Simulation summary

formula, symmetry, system, method, remark, result
RbCdSbBr3Cl3, "P1, triclinic", uniaxial strain ∥ [100]: +0.8%, DFT (PBEsol), -, computed Eg^dir 3.135 eV
Cs2GeF2Cl4, "I4/mmm, tetragonal", at 2 gigapascals, HISS, -, computed Eg^dir 4.950 eV
CaO2, Immm, -, HISS, -, computed Eg^dir 5.973 eV
RbMg4P2Bi, "R-3m, rhombohedral", -, HSE06 hybrid DFT, -, computed Eg^dir 1.499 eV; reciprocal of the direction-averaged inverse hole effective mass 0.225 m_e
Li2Ba2PAs, P-6m2, -, HSE06 hybrid DFT, -, computed Eg^dir 1.613 eV
BaPb3O4, "I4mm, tetragonal", uniaxial strain ∥ [100]: -0.75%, MN15, -, computed Eg^dir 4.607 eV
CsTlY2Se4, "P-6m2, hexagonal", -, r2SCANh, -, computed Eg^dir 3.237 eV
CaMg2Al2N4, "Cm, monoclinic", -, HSE06 hybrid DFT, -, computed Eg^dir 3.518 eV
Sn2GeSSe5, P3m1, -, DFT-LDA, doubtful: the gap is so narrow that the bands may be crossed or inverted, computed Eg^dir 0.444 eV
PdPbF6, "R-3, rhombohedral", biaxially strained by +1% in the (0001) plane, evGW0@r2SCAN, -, computed Eg^dir 5.419 eV
LaInF6, "Fm-3m, cubic", -, BEEF-vdW, -, computed Eg^dir 5.703 eV
NaY2AgSe4, P2/m, at 3 GPa, TASK, -, computed Eg^dir 2.925 eV